Calculated properties

| Compound | Symmetry | System | Method | Electronic density of states near the Fermi level (within about 0.2 eV) [states/eV per atom] | Spin polarization around the Fermi energy [%] | Maximum spin magnetic moment on a single atom [μ_B] |
|---|---|---|---|---|---|---|
| rhombohedral Y2CoWO6 | R-3 | at the lattice parameters of Y2CoCrO6 | r²SCAN-L | 0.170 | 99.96 | 1.487 |